First-principles data

Crystal & Space group & Case & Functional & Remark & Isotropic ¹¹⁹Sn hyperfine coupling constant A_iso [MHz] & Axial component b of the tin-119 hyperfine tensor (A∥ = A_iso + 2b) [MHz] \\
\hline
rutile SnO2 & P42/mnm & Pt on Sn's site, charge +1, spin 1/2, about D2h symmetry, nucleus: Sn with 6 O at 2.06 to 2.11 Å, 3.73 Å from the atom with the most spin, mean of 4 alike & DFT-HSE06 & the isotropic part lacks core polarization & 7.52 & -0.25 \\
alpha-quartz SiO2 & P3221 & Sn_Si–Al_Si, charge 0, spin 1/2, about C1 symmetry, nucleus: Sn with 4 O at 1.89 to 1.98 Å, part of the defect, 1.98 Å from the atom with the most spin & DD-PBE0 on HSE06 geometries & HSE06, which gave the structure, may spread the hole too far; the isotropic part lacks core polarization & 321 & 12.3 \\